Computed values

| Compound | Symmetry | System | Functional | Remark | Surface energy [J/m^2] | experiment |
|---|---|---|---|---|---|---|
| La2Au2Al | P4/mbm | (101) surface, 10.8 Å film | optB88-vdW | doubtful: it includes the strain energy of another functional's geometry | 1.30 | - |
| SrAl2H2(11-20) slab | P-3m1, trigonal | 11.3 Å film | HSE06 | doubtful: it includes the strain energy of another functional's geometry | 1.20 | - |
| Hf2GaN | P63/mmc | (10-10) surface, 13.8 Å film | r²SCAN | - | 2.50 | - |
| cadmium oxide (CdO) | P6_3/mmc, hexagonal | (0001) surface, 9.5 Å film | r2SCAN+D4+SOC | doubtful: it includes the strain energy of another functional's geometry | 0.76 | CdO (Fm-3m): mean surface energy = 0.5 J/m² (rough surface enthalpy from heat of dissolution of powder, heat of solution calorimetry) |
| Ta2NbW2Mo4(1 0 0) slab | C2/m, monoclinic | 19.3 Å film | SCAN+rVV10 | doubtful: it includes the strain energy of another functional's geometry | 3.72 | - |
| Al2SiTe(1 1 0) slab | I-42d, tetragonal | 18.9 Å film | r²SCAN | - | 0.74 | - |
| gallium (Ga) | Cmcm, orthorhombic | (1 1 0) surface, 13.1 Å film | MACE-MPA-0 (machine-learned potential) | - | 0.44 | Ga (Cmce): mean surface energy = 0.767 J/m² (283 to 293 K) |
| rubidium nickel tribromide (RbNiBr3) | P6_3/mmc, hexagonal | (11-20) surface, 10.9 Å film | r²SCAN | not the ground state | 0.17 | - |